Simulation summary

Formula	Space group	Case	Functional	Remark	Isotropic ³¹P hyperfine coupling constant [MHz]	b(³¹P) (A∥ = a + 2b) [MHz]
zinc-blende GaP	F-43m	Te on P's site next to a vacancy of P, charge +1, spin 1/2, about C1 symmetry, nucleus: P with 4 Ga at 2.35 to 2.38 Å, 2.38 Å from the atom with the most spin	DD-PBE0 on HSE06 geometries	this charge is never the stable one; the isotropic part lacks core polarization	82.5	14.6